Computed values

HISS+SOC gives a 2D slab of monoclinic ordered W₀.₆Mo₀.₄S₁.₄Se₀.₆ (space group Cm) (thickness of 2 layers) a computed minimum direct band gap of 1.379 eV and a hole conductivity effective mass (directional harmonic mean) of 0.341 m₀.
MACE-MPA-0 (machine-learned potential) predicts that ScTi2N2 (space group Immm) has a volume per atom of 12.4 Å³/atom.
r2SCAN+rVV10 predicts that the (010) monoclinic TaFeSr₂O₆ surface (space group P2₁/c) (film thickness 5.6 Å) (remark: not the ground state) has a largest on-site spin moment of 3.777 Bohr magnetons.
PBEsol gives AgIn8 (space group I4/mmm) a DOS near EF (about ±0.2 eV) of 0.440 states/eV per atom.
SevenNet-l3i5 (machine-learned potential) gives the (0001) hexagonal Ni₃Co₃V surface (space group P6₃/m) (film thickness 10.0 Å) a γ_surf of 2.05 J m⁻².
r2SCAN+rVV10 gives Mn replacing Ge in orthorhombic copper germanium sulfide (space group Imm2) (substituted fraction x = 1/5) a DOS near EF (about ±0.4 eV) of 0.274 states/eV per atom, a DOS spin polarization near EF of 28.20 %, a net magnetic moment of the simulation cell (spin only) of 3.717 Bohr magnetons and a largest on-site spin moment of 3.996 Bohr magnetons.
HSE06 predicts that a (110) slab of Co₂NbMg (ca. 9 Å thick) has a net magnetic moment μ of 0.53 μB per atom.
r2SCAN gives trigonal NbZnF₆ (space group P312) a DOS near EF (about ±0.2 eV) of 1.549 states/eV per atom.
PBEsol predicts that orthorhombic K₂CsBr₃ (space group Immm) has a ΘD (elastic) of 143.5 K.
r2SCAN predicts that a neutral Hf vacancy in hexagonal Pt₃Ti₂Hf₃ (space group P6₃/mcm) (32-atom supercell, elemental reference states) has a formation energy of 3.69 eV.
HSE12 gives a 2D slab of monoclinic PtHf₃S₈ (space group P2/m) (thickness of 2 layers) an electron affinity of 4.77 eV.
GAM gives orthorhombic Sn₂CuNi (space group Pmma) a DOS near EF (about ±0.4 eV) of 0.470 states/eV per atom.
r2SCAN predicts that the (010) surface of Cs2LiSb (space group Cmcm) (21.8 Å film) has a VBM depth below vacuum of 2.45 eV.
PBEsol gives the (11-20) face of rhombohedral rubidium hexafluororuthenate(V) (space group R-3m) (film thickness 7.8 Å) a γ_surf of 0.07 J m⁻².
PBEsol gives Cd4MnS5 (space group I-4) a largest on-site spin moment of 4.122 Bohr magnetons.
PBEsol gives Pb2CdSe2Te (space group P-3m1) a volume per atom of 27.6 Å³/atom.
HISS gives tetragonal NbSiSe (space group P4/nmm) a DOS near EF (about ±0.4 eV) of 0.298 states/eV per atom.
MACE-MPA-0 (machine-learned potential) predicts that the (110) tetragonal Co₄Rh surface (space group I4/mmm) (film thickness 7.2 Å) has a γ_surf of 2.38 J m⁻².
r2SCANh predicts that α-TeVO₄ (space group P2₁/c) has a computed maximum bandgap in the neighbourhood of the Fermi energy of 2.211 eV, a computed energy separation between the highest filled and lowest empty states of 2.211 eV and a largest on-site spin moment of 0.816 Bohr magnetons.
r2SCAN gives orthorhombic Cu₇Ag₂ (space group Immm) a volume per atom of 12.8 Å³/atom.
r2SCAN gives the (100) tetragonal PtPdCaGe₂ surface (space group P4/nmm) (film thickness 4.3 Å) a ⟨dNN⟩ of 2.557 Å, a film thickness (nucleus to nucleus) of 2.608 Å and a shortest interatomic distance of 2.458 Å.
HSE06 predicts that the (100) orthorhombic AgAu₂SrGe surface (space group Imm2) (film thickness 8.8 Å) has a DOS near EF (about ±0.2 eV) of 0.311 states/eV per atom.
r2SCAN predicts that Cu3Si2 (space group R-3m) has a volume per atom of 12.2 Å³/atom.
PET-OMat-S (machine-learned potential) predicts that Nb5AlSn2 (space group I4/mcm) has a bulk modulus K of 149 GPa.
PBE0 predicts that triclinic ReGe₅N₆O₃ (space group P1) (pair arrangement: intermediate) (remark: doubtful) has a computed maximum bandgap in the neighbourhood of the Fermi energy of 2.485 eV.
r2SCAN gives orthorhombic ordered Hf₂Sb₀.₂₅As₀.₇₅ (space group Amm2) an E_form of -0.69 eV/atom.
mBEEF gives Sb substituting for Pt in Pt2Si (space group I4/mmm) (1 in 16) a DOS near EF (about ±0.4 eV) of 0.363 states/eV per atom.
SevenNet-0 (machine-learned potential) predicts that Fe replacing Ru in tetragonal Ru₂MgGe₂ (space group P4/mbm) (substituted fraction x = 1/12) has a substitution energy of 0.53 eV.
r2SCAN predicts that the neutral Li interstitial in cubic Fe₄MnCuO₈ (space group F-43m) (28-atom supercell, elemental reference states) has a formation energy of -1.54 eV.
SOGGA gives monoclinic CuNiPdLa₂ (space group P2₁/m) a DOS near EF (about ±0.2 eV) of 0.719 states/eV per atom.
PET-MAD-S 1.6 (machine-learned potential) gives the (100) tetragonal CaRb₂Cl₂I₂ surface (space group I4/mmm) (film thickness 10.6 Å) a γ_surf of 0.21 J m⁻².
vdW-DF2 gives a neutral In vacancy (site 2 of 2) in tetragonal ordered In₀.₆₂₅Ga₀.₃₇₅Te (space group I4/mmm) (32-atom host supercell) a DOS near EF (about ±0.4 eV) of 0.410 states/eV per atom.